gaseous Sc(SiH3)Cl2, name: dichloro(silyl)scandium by G0W0@ωB97X-D3(BJ)//ωB97X-D3(BJ) (remark: not checked against measurements) -> binding energy of occupied level 7 (counted from the highest, with levels of like energy grouped) 13.4 eV, binding energy of occupied level 8 (counted from the highest, with levels of like energy grouped) 17.4 eV, binding energy of occupied level 9 (counted from the highest, with levels of like energy grouped) 24.5 eV
gaseous ScCl3(thf), name: trichloro(tetrahydrofuran)scandium by G0W0@ωB97X-D3(BJ)//ωB97X-D3(BJ) (remark: not checked against measurements) -> binding energy of occupied level 7 (counted from the highest, with levels of like energy grouped) 12.5 eV, binding energy of occupied level 8 (counted from the highest, with levels of like energy grouped) 13.5 eV, binding energy of occupied level 9 (counted from the highest, with levels of like energy grouped) 13.6 eV, binding energy of occupied level 10 (counted from the highest, with levels of like energy grouped) 14.0 eV, binding energy of occupied level 11 (counted from the highest, with levels of like energy grouped) 14.4 eV, binding energy of occupied level 12 (counted from the highest, with levels of like energy grouped) 15.7 eV
gaseous Mo(C6H6)(CO)2, name: (benzene)dicarbonylmolybdenum by G0W0@ωB97X-D3(BJ)//ωB97X-D3(BJ) (remark: not checked against measurements) -> binding energy of occupied level 7 (counted from the highest, with levels of like energy grouped) 14.4 eV, binding energy of occupied level 8 (counted from the highest, with levels of like energy grouped) 14.6 eV, binding energy of occupied level 9 (counted from the highest, with levels of like energy grouped) 14.6 eV, binding energy of occupied level 10 (counted from the highest, with levels of like energy grouped) 15.4 eV, binding energy of occupied level 11 (counted from the highest, with levels of like energy grouped) 16.4 eV, binding energy of occupied level 12 (counted from the highest, with levels of like energy grouped) 17.7 eV
gaseous VO2, name: vanadium dioxide by G0W0@ωB97X-D3(BJ)//ωB97X-D3(BJ) (remark: not checked against measurements) -> binding energy of occupied level 7 (counted from the highest, with levels of like energy grouped) 12.7 eV, binding energy of occupied level 8 (counted from the highest, with levels of like energy grouped) 13.1 eV, binding energy of occupied level 9 (counted from the highest, with levels of like energy grouped) 27.0 eV, binding energy of occupied level 10 (counted from the highest, with levels of like energy grouped) 27.5 eV
gaseous SiH3(OPh), name: (phenoxy)silane by G0W0@ωB97X-D3(BJ)//ωB97X-D3(BJ) -> binding energy of occupied level 7 (counted from the highest, with levels of like energy grouped) 12.9 eV, binding energy of occupied level 8 (counted from the highest, with levels of like energy grouped) 13.4 eV, binding energy of occupied level 9 (counted from the highest, with levels of like energy grouped) 14.7 eV, binding energy of occupied level 10 (counted from the highest, with levels of like energy grouped) 14.7 eV, binding energy of occupied level 11 (counted from the highest, with levels of like energy grouped) 15.2 eV, binding energy of occupied level 12 (counted from the highest, with levels of like energy grouped) 16.0 eV